First-principles data

When Ge2SeTe (space group R3m) is calculated with DFT-LDA, the elastic stiffness constant C33 is 58.00 GPa, the elastic stiffness constant C44 is 14.04 GPa and the νH is 0.315.
When GaScIn2N4 (space group I4/mmm) (at 8 GPa) is calculated with r2SCAN meta-GGA (remark: without LO-TO splitting), the maximum zone-center phonon frequency (no LO-TO splitting) is 628 1/cm.
We ran DFT-LDA on 3R-NbSe2 and found that its D(E) averaged from about 0.4 eV below to about 0.4 eV above EF is 0.743 states/eV per atom.
When Nb2TiHfSe8 (space group C2/m) is calculated with rVV10, the cell volume per atom is 23.3 A^3/atom.
When ZnIrTiY (space group F-43m) (same cell size and shape as YScIrZn) is calculated with r²SCAN-L, the D(E) averaged from about 0.2 eV below to about 0.2 eV above EF is 0.792 states/eV per atom and the mean Fermi speed is 2.583 10⁵ m/s.
We ran DFT (PBEsol) on Sc3Ir2Sn3 (space group P-62m) and found that its cell volume per atom is 19.3 A^3/atom.
When Hg6S5Se (space group Pmm2) is calculated with DFT (PBEsol) (remark: without LO-TO splitting), the maximum zone-center phonon frequency (no LO-TO splitting) is 275 1/cm.
When LaFeRhSi2 (space group F222) is calculated with PBEsol+DMFT, the maximum dynamically screened moment of a d shell in the paramagnetic state is 0.242 μB, the highest instantaneous on-site magnetic moment of the d electrons is 1.745 μB and the mass enhancement m*/m is 1.232.